a-InZnO (In:Zn = 2:1), Zn atom (neighbours O at 1.94, 1.97, 1.98 and 2.05 Å; nearest metal Zn at 2.49 Å; 3.64 Å from the defect) at interstitial H (charge +1; as a hydroxyl; nearest metals In at 2.6 Å, In at 2.7 Å, In at 2.7 Å, Zn at 2.8 Å and In at 2.9 Å) | r2SCAN (remark: not checked against measurements; a learned potential made the glass; includes a lasting rearrangement of the glass; without the cell's charged background, about 0.2 eV higher per unit of positive charge; with the core hole its sign may differ) | initial-state Zn 1s binding-energy shift (relative to its element's mean in the defect-free film) 0.49 eV | initial-state Zn 1s binding-energy shift (relative to the same atom without the defect) 0.24 eV
amorphous In-Ga-Zn oxide (In:Ga:Zn = 1:3:2), Zn atom (bonded to 4 O; 3.67 Å from the defect) at interstitial H (charge +1; as a hydroxyl; nearest metals Zn at 2.5 Å, Zn at 2.5 Å, In at 2.6 Å, In at 2.7 Å and In at 2.8 Å) | r2SCAN (remark: not checked against measurements; a learned potential made the glass; without the cell's charged background, about 0.2 eV higher per unit of positive charge; with the core hole its sign may differ) | initial-state Zn 1s binding-energy shift (relative to its element's mean in the defect-free film) -0.01 eV | initial-state Zn 1s binding-energy shift (relative to the same atom without the defect) 0.16 eV
a-GaZnO (Ga:Zn = 1:5), Zn atom (bonded to 4 O; 2.39 Å from the defect) at interstitial H (charge -1; as a hydroxyl; nearest metals Zn at 2.2 Å, Zn at 2.4 Å, Zn at 2.4 Å, Zn at 2.4 Å and Zn at 2.8 Å) | r2SCAN (remark: not checked against measurements; a learned potential made the glass; it may ionize in a larger cell; metals trap two of the electrons, and in HSE06 such forms are almost never as stable as charge +1; includes a lasting rearrangement of the glass; without the cell's charged background, about 0.2 eV higher per unit of positive charge; with the core hole its sign may differ) | initial-state Zn 1s binding-energy shift (relative to its element's mean in the defect-free film) -0.03 eV | initial-state Zn 1s binding-energy shift (relative to the same atom without the defect) -0.18 eV
amorphous In-Ga-Zn oxide (In:Ga:Zn = 1:3:6), Zn atom (bonded to 4 O; 2.03 Å from the defect) at an O vacancy (charge +2; the missing O was bonded to 1 Ga and 3 Zn; nearest metals Zn at 2.0 Å, Zn at 2.1 Å, Zn at 2.1 Å, Ga at 2.5 Å and Zn at 3.2 Å) | r2SCAN (remark: not checked against measurements; a learned potential made the glass; without the cell's charged background, about 0.2 eV higher per unit of positive charge; with the core hole its sign may differ) | initial-state Zn 1s binding-energy shift (relative to its element's mean in the defect-free film) 0.25 eV | initial-state Zn 1s binding-energy shift (relative to the same atom without the defect) 0.00 eV
a-GaZnO (Ga:Zn = 1:2), Zn atom (bonded to 4 O; 2.61 Å from the defect) at an O vacancy (charge +2; the missing O was bonded to 1 Ga and 2 Zn; nearest metals Ga at 1.9 Å, Zn at 2.6 Å, Zn at 3.0 Å, Ga at 3.0 Å and Zn at 3.6 Å) | r2SCAN (remark: not checked against measurements; a learned potential made the glass; without the cell's charged background, about 0.2 eV higher per unit of positive charge; with the core hole its sign may differ) | initial-state Zn 1s binding-energy shift (relative to its element's mean in the defect-free film) -0.41 eV | initial-state Zn 1s binding-energy shift (relative to the same atom without the defect) -0.04 eV
a-InZnO (In:Zn = 1:5), Zn atom (neighbours O at 1.91, 1.93 and 1.98 Å; H at 1.80 Å; nearest metal Zn at 2.75 Å; 1.8 Å from the defect) at an O vacancy holding two H (charge +2; as one H on metal and a hydroxyl; the missing O was bonded to 4 Zn; nearest metals Zn at 1.7 Å, Zn at 2.0 Å, Zn at 2.2 Å, Zn at 2.6 Å and In at 3.1 Å) | r2SCAN (remark: not checked against measurements; a learned potential made the glass; includes a lasting rearrangement of the glass; without the cell's charged background, about 0.2 eV higher per unit of positive charge; with the core hole its sign may differ) | initial-state Zn 1s binding-energy shift (relative to its element's mean in the defect-free film) 0.59 eV | initial-state Zn 1s binding-energy shift (relative to the same atom without the defect) 0.79 eV